Simulation summary

the gas-phase ion-pair formation e⁻ + Si(NHtBu) → Si⁻ + NHtBu⁺ (rearranged) + e⁻
functional: CCSD(T)//ωB97X-D3(BJ)
remark: not checked against measurements
reaction threshold energy from thermochemistry at 0 K: 7.81 eV

amorphous Ta2O5 with 4.7 OH per nm², reaction O-H* + Hf(NMe2)4 → O-Hf(NMe2)3* + HNMe2 (Hf(NMe2)4 = tetrakis(dimethylamido)hafnium) at a full inhibitor layer of butanethiol (bound by BuSH + OH* → C4H9S* + H2O; 3.1 per nm²), 1.27 nm² cell
functional: ωB97M-V//r2SCAN+rVV10
remark: not checked against measurements; one patch of a glass that a learned potential made; the slab has a lower form
reaction energy from the separated reactants to the adsorbed products: -2.15 eV
ΔE_rxn (separated reactants → separated products): -1.60 eV

Ge [Fd-3m], V on Ge's site at the intrinsic stacking fault on (111), charge +1, relative to its site in the bulk
functional: HSE06 on r2SCAN geometries (VASP)
remark: not checked against measurements; the charge may not stay on the guest
site energy at 0.4 Å from the fault center (hexagonal stacking): -0.048 eV
site energy at 2.9 Å from the fault center (hexagonal stacking): -0.025 eV
E_site at d = 3.7 Å from the fault center (cubic layer): -0.039 eV

α-cristobalite SiO2(101) with 4.9 Q³ silanols/nm², surface O atom (bonded to H and Si, and to Mg of the adsorbate; donating an H bond to Cl; level with the adsorbate-free surface's top heavy atom; one of 2 alike) beside the adsorbed product of the step Mg-O-H* + HfCl4 → Mg-O-HfCl3* + HCl (earlier: MgCp2 binds at O-H and loses Cp as CpH, then H2O replaces the grafted group's Cp with OH, releasing CpH), adsorbed at a surface density of 0.61 × 10¹⁴ per cm²
functional: r2SCAN on r2SCAN+rVV10 geometries
remark: the product may have lower forms
ground-state Bader charge of O: -1.51 e
net Bader charge of the core-ionized oxygen atom, core-hole charge included: -0.89 e